Simulation summary

| Crystal | Space group | Functional | Result |
|---|---|---|---|
| Cs$_2$CuBr$_4$ | #62 | r²SCAN+rVV10 | single-crystal elastic constant C44 1.7 GPa; single-crystal elastic constant C55 5.9 GPa; single-crystal elastic constant C66 4.2 GPa |
| HfZrTiPd$_4$As$_4$ | #6 | r2SCAN meta-GGA | single-crystal elastic constant C46 0.5 GPa |
| Cu$_2$Au$_5$Ga | #139 | r2SCAN meta-GGA | single-crystal elastic constant C11 175 GPa; single-crystal elastic constant C12 130 GPa; single-crystal elastic constant C13 139 GPa; single-crystal elastic constant C33 164 GPa; single-crystal elastic constant C44 41.0 GPa; single-crystal elastic constant C66 21.9 GPa |
| Pd$_6$In$_2$Te | #189 | r2SCAN meta-GGA | single-crystal elastic constant C11 189 GPa; single-crystal elastic constant C12 132 GPa; single-crystal elastic constant C13 118 GPa; single-crystal elastic constant C33 118 GPa; single-crystal elastic constant C44 47.0 GPa |
| DyCoSi | Pnma | r2SCAN meta-GGA | single-crystal elastic constant C11 213 GPa; single-crystal elastic constant C12 46.2 GPa; single-crystal elastic constant C13 84.9 GPa; single-crystal elastic constant C22 203 GPa; single-crystal elastic constant C23 64.0 GPa; single-crystal elastic constant C33 102 GPa |
| K3Bi2(PO4)3 | C2/c | r2SCAN meta-GGA | single-crystal elastic constant C46 4.1 GPa |
| BiMnWO6 | Cc | r²SCAN+U | single-crystal elastic constant C11 230 GPa; single-crystal elastic constant C12 80.6 GPa; single-crystal elastic constant C13 53.0 GPa; single-crystal elastic constant C22 181 GPa; single-crystal elastic constant C23 36.0 GPa; single-crystal elastic constant C33 82.3 GPa |
| SbN$_2$F$_5$ | #71 | r²SCAN+rVV10 | single-crystal elastic constant C44 1.7 GPa; single-crystal elastic constant C55 8.6 GPa; single-crystal elastic constant C66 6.6 GPa |
| Sc$_5$Bi$_3$S | #193 | r2SCAN meta-GGA | single-crystal elastic constant C11 150 GPa; single-crystal elastic constant C12 56.2 GPa; single-crystal elastic constant C13 37.2 GPa; single-crystal elastic constant C33 122 GPa; single-crystal elastic constant C44 36.2 GPa |
| Zr2Ir | I4/mcm | r2SCAN meta-GGA | single-crystal elastic constant C11 194 GPa; single-crystal elastic constant C12 172 GPa; single-crystal elastic constant C13 81.5 GPa; single-crystal elastic constant C33 215 GPa; single-crystal elastic constant C44 41.9 GPa; single-crystal elastic constant C66 28.3 GPa |
| ZrB | #166 | r2SCAN meta-GGA | single-crystal elastic constant C11 389 GPa; single-crystal elastic constant C12 49.8 GPa; single-crystal elastic constant C13 65.9 GPa; single-crystal elastic constant C33 281 GPa; single-crystal elastic constant C44 45.3 GPa; single-crystal elastic constant C14 21.8 GPa |
| Ag2CuFeF7 | C2/c | r²SCAN+U | single-crystal elastic constant C11 133 GPa; single-crystal elastic constant C12 67.9 GPa; single-crystal elastic constant C13 62.7 GPa; single-crystal elastic constant C22 102 GPa; single-crystal elastic constant C23 44.5 GPa; single-crystal elastic constant C33 96.1 GPa |
| Hf$_3$RhIr$_2$Al$_3$ | #189 | r2SCAN meta-GGA | single-crystal elastic constant C11 268 GPa; single-crystal elastic constant C12 124 GPa; single-crystal elastic constant C13 165 GPa; single-crystal elastic constant C33 181 GPa; single-crystal elastic constant C44 104 GPa |
| Sr$_2$CuN$_2$ | #139 | r2SCAN meta-GGA | single-crystal elastic constant C11 111 GPa; single-crystal elastic constant C12 59.3 GPa; single-crystal elastic constant C13 40.9 GPa; single-crystal elastic constant C33 180 GPa; single-crystal elastic constant C44 26.9 GPa; single-crystal elastic constant C66 51.6 GPa |
| Eu5Ru2O12 | C2/m | r2SCAN meta-GGA | single-crystal elastic constant C44 49.4 GPa; single-crystal elastic constant C55 62.4 GPa; single-crystal elastic constant C66 56.2 GPa; single-crystal elastic constant C15 5.5 GPa; single-crystal elastic constant C25 -5.5 GPa; single-crystal elastic constant C35 2.8 GPa |
| α-ZrI$_2$ | #11 | r²SCAN+rVV10 | single-crystal elastic constant C11 89.0 GPa; single-crystal elastic constant C12 13.3 GPa; single-crystal elastic constant C13 7.6 GPa; single-crystal elastic constant C22 94.0 GPa; single-crystal elastic constant C23 9.8 GPa; single-crystal elastic constant C33 30.6 GPa |